{"compound": "HfEuO₃", "space_group": "Pnma", "method": "DFT-PBE", "largest local moment [Bohr magnetons]": 6.63, "μ0M [T]": 0.00, "magnetic energy difference ΔE = E_other − EFM (lowest-energy other order) [meV per magnetic atom]": -4}
{"compound": "TlFeS₂O₈", "space_group": "P3̄", "method": "DFT-r2SCAN", "largest local moment [Bohr magnetons]": 3.98, "μ0M [T]": 0.00, "magnetic energy difference ΔE = E_other − EFM (lowest-energy other order) [meV per magnetic atom]": -8}
{"compound": "ReK₂H₆", "space_group": "Fm3̄m", "method": "DFT-PBE", "largest local moment [Bohr magnetons]": 1.08, "μ0M [T]": 0.00, "magnetic energy difference ΔE = E_other − EFM (lowest-energy other order) [meV per magnetic atom]": -1}
{"compound": "Na2CaCrO4", "space_group": "Pmn21", "method": "r2SCAN+U", "remark": "the magnetic order is undecided", "largest local moment [Bohr magnetons]": 1.54, "μ0M [T]": 0.20, "magnetic energy difference ΔE = E_other − EFM (lowest-energy other order) [meV per magnetic atom]": 0.0}
{"compound": "trimanganese tetraoxide", "space_group": "Cmcm", "method": "DFT-r2SCAN", "largest local moment [Bohr magnetons]": 4.13, "abs(P(EF)) [%]": 100, "measured": "Mn3O4 (hausmannite, I41/amd): ordered moment 4.34 μB (for Mn, 4.7 K, tetrahedral A site)"}
{"compound": "Cs2HgMnCl6", "space_group": "P4/mmm", "method": "DFT-r2SCAN", "largest local moment [Bohr magnetons]": 4.37, "μ0M [T]": 0.00, "magnetic energy difference ΔE = E_other − EFM (lowest-energy other order) [meV per magnetic atom]": -46}
{"compound": "V₃Cr₂F₁₂", "space_group": "P2", "method": "r2SCAN+U", "largest local moment [Bohr magnetons]": 2.39, "μ0M [T]": 0.00, "magnetic energy difference ΔE = E_other − EFM (lowest-energy other order) [meV per magnetic atom]": -51}
{"compound": "K2NiF4-type RuBa₂O₄", "method": "DFT-r2SCAN", "remark": "the magnetic order is undecided", "largest local moment [Bohr magnetons]": 1.14, "μ0M [T]": 0.22, "abs(P(EF)) [%]": 92, "magnetic energy difference ΔE = E_other − EFM (lowest-energy other order) [meV per magnetic atom]": 2}
{"compound": "La2NiPtO6", "space_group": "P21/c", "method": "DFT-PBE", "largest local moment [Bohr magnetons]": 1.44, "μ0M [T]": 0.18, "magnetic energy difference ΔE = E_other − EFM (lowest-energy other order) [meV per magnetic atom]": 1}
{"compound": "gamma′-tetrairon nitride", "space_group": "Pm3̄m", "method": "DFT-PBE", "largest local moment [Bohr magnetons]": 2.99, "μ0M [T]": 2.13, "abs(P(EF)) [%]": 56, "magnetic energy difference ΔE = E_other − EFM (lowest-energy other order) [meV per magnetic atom]": 18, "measured": "ordered moment 2.01 μB (γ', for Fe, Fe(II) face-centre site, neutron or hyperfine field), saturation magnetisation 1.759 T (γ', bulk)"}
{"compound": "OsUSi", "space_group": "Pnma", "method": "DFT-r2SCAN", "largest local moment [Bohr magnetons]": 1.72, "μ0M [T]": 0.00, "abs(P(EF)) [%]": 0.0, "magnetic energy difference ΔE = E_other − EFM (lowest-energy other order) [meV per magnetic atom]": -36}
{"compound": "Bi₂Au₂U", "space_group": "P3̄m1", "method": "DFT-r2SCAN", "remark": "the magnetic order is undecided", "largest local moment [Bohr magnetons]": 2.57, "μ0M [T]": 0.25, "abs(P(EF)) [%]": 21, "magnetic energy difference ΔE = E_other − EFM (lowest-energy other order) [meV per magnetic atom]": 3}